| formula | symmetry | measured | theory | result |
|---|---|---|---|---|
| YRhGa | Pnma | - | r²SCAN | density 7.69 g/cm³; energy above competing phases -44 meV/atom; cohesive energy 5.08 eV/atom; states at Fermi level 0.57 per eV per atom |
| perovskite MnTiO3 | - | MnTiO3 (pyrophanite, R-3): density 4.54 g/cm³ (specific gravity of mineral) | r²SCAN | density 4.90 g/cm³; energy above competing phases 58 meV/atom; cohesive energy 6.06 eV/atom |